First-principles data

## HF-induced splitting of SiF3-OSi(OH)3 (SiO2 model cluster) at its Si–O bond under aqueous conditions, microsolvated with 1 extra H2O, 1 mol·L⁻¹ etchant, associative (via adduct)
LC-ωPBE-D3(BJ)/SMD//B3LYP-D4 results
remark: this method missed its lab check; the change with temperature is unreliable; rough, as its top isn't a saddle
log10 of the Eyring rate per bond in s⁻¹ (80 °C, 1 mol/L of etchant): 5.4

## a-In-Zn-O (cation ratio In:Zn = 5:1), O atom (bonded to 2 In and 2 Zn; 3.68 Å from the defect) at interstitial H (charge +1; as a hydroxyl; nearest metals Zn at 2.5 Å, Zn at 2.5 Å, In at 2.7 Å, In at 2.7 Å and In at 2.8 Å)
r2SCAN results
remark: such values missed their lab check; a learned potential made the glass
quadrupole coupling C_Q of ¹⁷O: 1.11 MHz
field-gradient asymmetry η: 0.08

## bare Co(0001), C atom (in C11H10Co2O5; bonded to O and Co, and to Co of the surface) of the adsorbed product of the step CCTBA → CO* + C11H10Co2O5* (CCTBA dissociates at its Co-C bond), coverage 1.19 per nm²
r²SCAN ΔSCF on r²SCAN+rVV10 geometries results
remark: not checked against measurements; the product may have lower forms
core-level C 1s binding-energy shift (relative to C bonded to O and Co in gaseous CCTBA, a mean over 6 such atoms, after adding the adsorbate-free surface's work function): -2.61 eV
initial-state part of the C 1s shift (relative to C bonded to O and Co in gaseous CCTBA, a mean over 6 such atoms, after adding the adsorbate-free surface's work function): 0.25 eV
final-state (screening) part of the C 1s shift (relative to C bonded to O and Co in gaseous CCTBA, a mean over 6 such atoms, after adding the adsorbate-free surface's work function): -2.86 eV

## gaseous Co(O)H2, name: dihydridooxocobalt
binary-encounter-Bethe (BEB) theory on G0W0 levels//ωB97X-D3(BJ) results
remark: not checked against measurements; a species has a lower, rearranged form
total electron-impact ionization cross section at 70 eV: 5.79 Å²
total electron-impact ionization cross section at 100 eV: 6.06 Å²
total electron-impact ionization cross section at 200 eV: 5.56 Å²
total electron-impact ionization cross section at 500 eV: 3.77 Å²
total electron-impact ionization cross section at 1000 eV: 2.43 Å²

## AlClI2 adsorbed on Al/Co-terminated CoAl(110) precovered with 6.6 Cl per nm², 0.91 nm² cell
rev-vdW-DF2 results
remark: the layer rearranges into a higher form than its reference, and a lower one may exist
shortest bond from adsorbate Al to surface Co: 2.37 Å
shortest bond from adsorbate Al to surface Al: 3.05 Å
shortest bond from adsorbate Cl to surface Al: 2.44 Å
shortest bond from adsorbate I to surface Al: 2.87 Å
Al-Cl bond length within the adsorbate: 2.30 Å
longest Al-I bond length within the adsorbate: 2.68 Å

## antipolar orthorhombic (Pbca) HfO2 doped with 12.5 cat.% Ti, coherent with the (001) plane of the polar phase at +2% biaxial strain, in its own most stable orientation, one SQS supercell (Hf28Ti4O64)
r²SCAN+rVV10 results
effective coordination number of Ti: 6.3
mean bond length of Ti: 2.051 Å
effective coordination number of Hf: 6.8
mean bond length of Hf: 2.143 Å
effective coordination number of O: 3.4
mean bond length of O: 2.126 Å

## amorphous In-Ga-Zn oxide (In:Ga:Zn = 1:1:4), O atom (neighbours Ga at 1.84 Å (which has 4 O), Ga at 1.92 Å (3 O), Zn at 1.98 Å (5 O); 2.86 Å from the defect) at an O vacancy holding one H (charge -1; as H on metal; the missing O was bonded to 1 Ga and 2 Zn; nearest metals Ga at 1.6 Å, Zn at 1.7 Å, Zn at 2.3 Å, Zn at 3.1 Å and Zn at 3.2 Å)
HSE06 ΔSCF on r²SCAN geometries results
remark: not checked against measurements; a learned potential made the glass; metals trap two of the electrons, and in HSE06 such forms are almost never as stable as charge +1; without the cell's charged background, about 0.2 eV higher per unit of positive charge
core-level O 1s binding-energy shift (relative to its element's mean in the defect-free film): -0.05 eV

## the reaction Ru(acac)2(CO)2* → Ru(CH3C(O)CHC(CH2)O)(acac)(CO)2* + H* on Ru(0001) precovered with 5.0 CH3 per nm², 1.59 nm² cell, acac: acetylacetonate
optB88-vdW//rev-vdW-DF2 results
remark: the same calculation in rev-vdW-DF2 missed its lab check on clean surfaces' barriers; any barrier to entering the layer is left out
energy of the transition state relative to the gas-phase reactant: -1.63 eV

## interstitial O at the asymmetric 52.2° grain boundary (3 -4 0)/(2 -11 10) (Σ75) in CsCl-type NiAl, site ranked 17 of 141 from the most stable by a learned potential, 0.81 solute atoms per nm²
r2SCAN results
remark: not checked against measurements; counted from an added atom in the bulk, though it's lower there on a host's site; may depend on the cell's size
segregation energy from an interstitial site in bulk NiAl (negative if bound): -1.40 eV

## amorphous In-Zn oxide (In:Zn = 1:2), Zn atom (bonded to 4 O at 1.94 to 2.06 Å), defect-free, quenched sample 6
r2SCAN results
remark: such values missed their lab check; a learned potential made the glass
quadrupole coupling C_Q of ⁶⁷Zn: -24.2 MHz
field-gradient asymmetry η: 0.40

## H3PO4-assisted hydrolysis of the Si-Br bond of Si(SiH3)3-Br (cluster model of halogen-etched Si) in water, associative pathway, 3 additional explicit waters, etchant concentration 1 mol/L
LC-ωPBE-D3(BJ)/SMD//B3LYP-D4 results
remark: this method missed its lab check; the change with temperature is unreliable; another of the molecules may react from a side branch more easily; rough, as its top isn't a saddle
log10 of the Eyring rate per bond in s⁻¹ (80 °C, 1 mol/L of etchant): 6.1

## Pt on Ru's site in amorphous Ru50Ta50, mean over sites
RPBE on r²SCAN geometries results
remark: the same calculation in r2SCAN missed its lab check; a learned potential made the glass; only 2 sites gave a value; sites were chosen for an easy hop of the host's atom
activation energy of the vacancy hop relative to Ru's own (barrier difference less binding): -0.08 eV

## 4H-SiC [P63mc], vanadium (V, which isn't a vacancy) on Si's site next to interstitial C, 4H polytype, charge +3, on the Si site with 4 C at 1.88 to 1.89 Å, atom: V with 5 C at 1.85 to 2.10 Å and 3 Si at 2.45 to 2.55 Å, part of the defect
r²SCAN ΔSCF results
remark: such values missed their lab check, which had only other elements; less sure, as charge may have moved towards the hole
core-level V 2p binding-energy shift (relative to vanadium (V, which isn't a vacancy) on Si's site at charge +1): -0.05 eV
final-state (screening) part of the V 2p shift (relative to vanadium (V, which isn't a vacancy) on Si's site at charge +1): -0.01 eV

## HI_ads → H_ads + I_ads on CoSi2(110), Co/Si-terminated
r²SCAN+rVV10//rev-vdW-DF2 results
remark: the same calculation in rev-vdW-DF2 missed its lab check
activation barrier from the adsorbed reactant: 0.10 eV
energy of the transition state relative to the gas-phase reactant: -0.47 eV

## ordered Hf0.5Zr0.5O2 [No. 7], nitrogen–tungsten complex (N_{O}–W_{Hf}), polar orthorhombic phase, Hf and Zr in alternate (001) planes, charge 0, spin 1/2, on the O site with 2 Hf and 1 Zr at a mean 2.11 Å, about C1 symmetry, nucleus: Zr with 7 O at 2.04 to 2.28 Å, 3.4 Å from the atom with the most spin
PBEsol on HSE06 geometries results
remark: not checked against measurements
quadrupole coupling eQVzz/h of ⁹¹Zr: -21.7 MHz

## Mo [Im-3m], C-Cl pair (interstitial C and Cl on Mo's site), 108-site supercell, 2.76 Å apart, sharing no host neighbours, C beside 5 Mo
PBEsol on rescaled r²SCAN geometries results
remark: not checked against measurements; the interaction reaches far, so further shells and periodic images may matter
binding energy (positive if they attract): 0.158 eV

## AlCl3 on Al-precovered (17.1 nm⁻²), Al-terminated Al3Ti(110), slab cell with a surface area of 1.4 nm²
RPBE//rev-vdW-DF2 results
remark: the same calculation in rev-vdW-DF2 missed its lab check on clean surfaces; the surface itself rearranges
adsorption energy (negative if bound): -0.49 eV
change in adsorption energy from the clean surface (positive if weaker): 0.72 eV

## N_ad on RuAl(110) (mixed Al/Ru termination), N adlayer at 5.3 at./nm² (4 at./cell), energetically preferred site of the most weakly held atom, rest of the layer still on the surface
rev-vdW-DF2 results
largest displacement of a host atom (in the cell, from all its N atoms together): 0.25 Å
strain energy of the host lattice (in the cell, from all its N atoms together): 1.07 eV

## gas-phase ligand exchange Rh(hfac)(CO)2 + Si2H6 → RhH(CO)2 + CF3C(O)CHC(CF3)OSiH2SiH3, hfac: hexafluoroacetylacetonate
transition-state theory with Eckart tunneling on PBE0-D3(BJ)//ωB97X-D3(BJ) results
remark: not checked against measurements
log10 of the rate constant in cm³ molecule⁻¹ s⁻¹ (100 °C, high-pressure limit): -30.9
log10 of the rate constant in cm³ molecule⁻¹ s⁻¹ (200 °C, high-pressure limit): -27.5
log10 of the rate constant in cm³ molecule⁻¹ s⁻¹ (300 °C, high-pressure limit): -25.3
log10 of the rate constant in cm³ molecule⁻¹ s⁻¹ (400 °C, high-pressure limit): -23.7

## amorphous Ga2O3 (a-Ga2O3), 14 O atoms (those within 4 Å of the defect) at an O vacancy (charge 0; the missing O was bonded to 3 Ga; nearest metals Ga at 1.4 Å, Ga at 1.8 Å, Ga at 2.2 Å, Ga at 2.8 Å and Ga at 3.0 Å)
r2SCAN results
remark: not checked against measurements; a learned potential made the glass
mean initial-state O 1s binding-energy shift (relative to the same atoms without the defect): 0.09 eV

## the gas-phase protolysis VOCl3 + CH3CH(CH3)OH → VO(CH3CH(CH3)O)Cl2 + HCl
ωB97X-D3(BJ) results
V-Cl distance (reacting bond in the first reactant): 2.12 Å
V-Cl Mayer bond order (reacting bond in the first reactant): 1.12
Hirshfeld charge on the V in the first reactant: 0.45 e
H-O distance (reacting bond in the second reactant): 0.96 Å
H-O Mayer bond order (reacting bond in the second reactant): 0.98

## gas-phase ligand exchange between Ta(CH3)Cl4 and Al(CH3)3 to form Ta(CH3)2Cl3 and Al(CH3)2Cl
collision-limit rate theory on CCSD(T)//ωB97X-D3(BJ) results
remark: not checked against measurements; no saddle was found, and the real rate may be far lower
log10 of an upper bound on the rate constant in cm³ molecule⁻¹ s⁻¹ (100 °C, high-pressure limit): -9.5
log10 of an upper bound on the rate constant in cm³ molecule⁻¹ s⁻¹ (200 °C, high-pressure limit): -9.5
log10 of an upper bound on the rate constant in cm³ molecule⁻¹ s⁻¹ (300 °C, high-pressure limit): -9.4
log10 of an upper bound on the rate constant in cm³ molecule⁻¹ s⁻¹ (400 °C, high-pressure limit): -9.4

## cubic diamond (carbon), substitutional nickel (Ni_{C}), +2 charge state, excluding phonon scattering by free carriers
PBEsol (partly with r²SCAN force constants) + T-matrix and Boltzmann transport results
remark: the same calculation in r2SCAN missed its lab check on dopants that give free carriers; rough, as it's largely extrapolated to long waves; from a small supercell, whose images affect the defect strongly
lattice thermal conductivity at 300 K (1e21 defects/cm³): 175 W/(m K)

## zinc-blende ZnSe [No. 216], indium incorporated on the zinc sublattice (In_{Zn}), +1 charge state, excluding phonon scattering by free carriers
HSE06 (partly with r²SCAN force constants) + T-matrix and Boltzmann transport results
remark: the same calculation in r2SCAN missed its lab check on dopants that give free carriers; the defect's scattering is probably a little low
lattice thermal conductivity at 300 K (1e17 defects/cm³): 17.5 W/(m K)
lattice thermal conductivity at 300 K (1e18 defects/cm³): 17.5 W/(m K)
lattice thermal conductivity at 300 K (1e19 defects/cm³): 17.2 W/(m K)
lattice thermal conductivity at 300 K (1e20 defects/cm³): 15.3 W/(m K)
lattice thermal conductivity at 300 K (1e21 defects/cm³): 9.37 W/(m K)